Calculated properties

Task: estimate the HSEsol result for the tetragonal AuC₂Na (1 1 0) surface (P4/mmm) (10.5-Å-thick slab).
Answer: electron affinity 3.79 eV

Task: estimate the N12 result for Hf_Ti (4-fold site) in tetragonal BaO₆Ti₄ (P4/mmm) (1/12 substitution).
Answer: density of states within about 0.4 eV of the Fermi level 0.440 states/eV per atom

Task: estimate the r2SCAN+D3(BJ)-ATM result for neutral Cuᵢ in triclinic Ca₂CuF₈Sr (P1̄) (36-atom supercell).
Answer: net spin moment of the cell 2 μB and largest spin moment on one atom 0.528 μB

Q: What does LDA+SOC give for hexagonal CaRuO₃ (calcium ruthenium trioxide) (P6₃22)?
A: The density of states within about 0.4 eV of the Fermi level is 0.563 states/eV per atom.

Task: estimate the r²SCAN result for the monoclinic AgAlCu (0 1 0) surface (P2₁/m) (11.0-Å-thick slab).
Answer: mean distance to the nearest neighbour 2.633 Å, distance between the film's outermost nuclei 9.137 Å and shortest distance between two atoms 2.557 Å

Q: What does HSE06 give for the monoclinic Fe₃NiPt₂ (1 0 0) surface (C2/m) (12.8-Å-thick slab)?
A: The net magnetic moment is 1.88 μB per atom.

Q: What does r²SCAN give for a sheet of Sn4GeS5Se5 (remark: doubtful)?
A: The ionization potential is 6.61 eV.

Q: What does r²SCAN give for tetragonal Al₃Au₂In (P4̄m2)?
A: The density of states within about 0.4 eV of the Fermi level is 0.275 states/eV per atom.

Q: What does HSE06 give for the (0 0 1) facet of monoclinic PbO₂ (lead dioxide) (C2/m) (8.4-Å-thick slab) (remark: doubtful: it includes the strain energy of another functional's geometry)?
A: The surface energy is 0.79 J/m².

Task: estimate the GGA-PBEsol result for hexagonal Pt₃Si₂Sr (P6₃/mmc).
Answer: lowest optical phonon at the zone centre (negative if imaginary) 33.98 cm⁻¹

Task: estimate the GGA-PBEsol result for Co4Pt3 (I4/mmm).
Answer: volume 12.6 Å³ per atom

Task: estimate the sX-LDA result for the tetragonal Al₂BiSb (1 1 0) surface (I4̄2d) (13.3-Å-thick slab).
Answer: calculated smallest direct gap 1.229 eV

Q: What does HSE06 give for orthorhombic Sc₂Se₃ (scandium(III) selenide) (Fddd)?
A: The volume is 24.2 Å³ per atom.

Q: What does LDA give for neutral V_Mg in monoclinic MgO₆Y₂Zr (P2₁/c) (vs. pure elements, 40 atoms/cell) (remark: doubtful: it includes the strain energy of another functional's geometry)?
A: The formation energy is 9.77 eV.

Task: estimate the r²SCAN result for the tetragonal Be₂P₄SiSn (1 0 0) surface (I4̄) (5.2-Å-thick slab).
Answer: surface energy 1.04 J/m²

Q: What does PBEsol+D3(BJ) give for rhombohedral MgS₄TeZn₄ (R3m)?
A: The calculated band gap is 0.39 eV.

Task: estimate the r2SCAN+rVV10+SOC result for Hg substituting for Na in NaTlO2 (P63/mmc) (1 in 8).
Answer: substitution energy 2.86 eV

Q: What does r²SCAN give for Zn_Pt in L12 Fe₃Pt (11.1% Zn substitution)?
A: The density of states within about 0.4 eV of the Fermi level is 0.775 states/eV per atom, the spin polarisation near the Fermi level is -70.59 %, the net spin moment of the cell is 83.47 μB and the largest spin moment on one atom is 3.135 μB.

Q: What does GGA-PBEsol give for the monoclinic C₃Cr₂Ti₂ (0 0 1) surface (C2/m) (9.6-Å-thick slab)?
A: The surface energy is 2.54 J/m².

Q: What does GGA-PBEsol give for Ti_Mn in orthorhombic Mn₂O₅Sr₂ (Pbam) (1/8 substitution) (remark: not the ground state; doubtful: the moment doesn't fit the electron count, so bands are partly filled on this k-mesh)?
A: The density of states within about 0.4 eV of the Fermi level is 0.200 states/eV per atom, the spin polarisation near the Fermi level is -24.67 %, the net spin moment of the cell is 28.9 μB and the largest spin moment on one atom is 3.381 μB.

Q: What does r²SCAN give for the trigonal Cu₅In₄Ni₃ (101̄0) surface (P3̄m1) (7.4-Å-thick slab)?
A: The density of states within about 0.2 eV of the Fermi level is 0.542 states/eV per atom.

Q: What does r²SCAN give for neutral V_Mg in tetragonal Mg₂Pt₉Zr (P4/mmm) (24-atom supercell)?
A: The mean outward shift of the defect site's first shell of neighbours is -0.038 Å and the largest shift of a host atom is 0.076 Å.

Task: estimate the GGA-PBEsol result for tetragonal CuFe₂Zr₃ (P4/mmm).
Answer: density of states within about 0.2 eV of the Fermi level 0.739 states/eV per atom

Q: What does r2SCAN+SOC give for neutral V_Al in rhombohedral Al₃Ca₂Rh (R3̄m) (vs. pure elements, 24 atoms/cell)?
A: The formation energy is 1.72 eV.

Q: What does optB88-vdW give for neutral Bᵢ in monoclinic HfMo₂N₂Ti (Pm) (vs. pure elements, 24 atoms/cell) (remark: doubtful: it includes the strain energy of another functional's geometry)?
A: The formation energy is 0.64 eV.

Q: What does r²SCAN give for the (010) surface of Pd2B (Pnnm) (5.1 Å film) (remark: doubtful)?
A: The density of states within about 0.2 eV of the Fermi level is 0.465 states/eV per atom.

Task: estimate the HISS+SOC result for the tetragonal AgScTe₂ (0 0 1) surface (P4̄2₁m) (18.2-Å-thick slab).
Answer: calculated band gap 1.45 eV

Q: What does HSE06 give for S_O (next to 2 Cr, 1 Sc and 1 Zn) in orthorhombic CrO₄ScZn (Imma) (1/16 substitution)?
A: The calculated widest gap near the Fermi level is 4.001 eV, the calculated gap between filled and empty levels is 4.001 eV, the net spin moment of the cell is 0.000 μB and the largest spin moment on one atom is 2.564 μB.

Q: What does GGA-PBEsol give for the rhombohedral AlH₆Pr (112̄0) surface (R3̄m) (9.4-Å-thick slab)?
A: The ionization potential is 4.16 eV.

Task: estimate the GGA-PBEsol result for the trigonal Al₂GdSi₂ (112̄0) surface (P3̄m1) (6.3-Å-thick slab).
Answer: density of states within about 0.2 eV of the Fermi level 0.426 states/eV per atom, spin polarisation near the Fermi level -18.14 % and largest spin moment on one atom 6.986 μB

Task: estimate the GGA-PBEsol result for the orthorhombic GeSi₂Sn (0 1 0) surface (Fmm2) (19.4 Å thick hydrogen-passivated film) (remark: doubtful: the gap is so narrow that the bands may be crossed or inverted).
Answer: calculated band gap 0.14 eV

Q: What does GGA-PBEsol give for neutral V_Zn (site 2 of 2) in tetragonal MnNiZn₆ (P4/mmm) (vs. pure elements, 32 atoms/cell)?
A: The formation energy is 1.18 eV.